First-principles data

According to r²SCAN+rVV10, RuCpEt(CO)2 adsorbed on diamond(100)-(2×1), with one H on each dimer atom (adsorbed as the whole molecule, 0.99 per square nanometre) has a d_min(H_ads···H_surf), nonbonded of 2.18 Å. According to B3LYP-D4/C-PCM, the transition state in the aqueous cleavage of the In-O bond of In(OH)F(H2O)-OIn(OH)2(H2O) (a cluster model of In2O3) by water (3 further explicit waters, in pure water, hydrolysis; at this point: In-O breaks) has an In–O distance to the leaving group of 2.945 Å and an imaginary-mode frequency νi (magnitude) of 122 cm-1. According to rev-vdW-DF2, the band of the symmetric C-H stretch of CH3 bonded to N (4 modes per cell) at the reacting site after the step O-H* + HfCp(NMe2)3 → O-Hf(C5H5)(NMe2)2* + HNMe2 on (101) surface of α-cristobalite SiO2 with 4.9 Q³ silanols/nm² (cell area 1.6 nm²) (remark: the product may have lower forms) has an average length of the stretching bonds of 1.109 Å. According to ωB97X-D3(BJ), gaseous SiCl4(PMe3)⁻ (doublet, anion of: tetrachloro(trimethylphosphine)silicon) has a maximum Hirshfeld spin population ρs(Cl) of 0.13 and a Hirshfeld spin on the P(CH3)3 fragment of 0.17.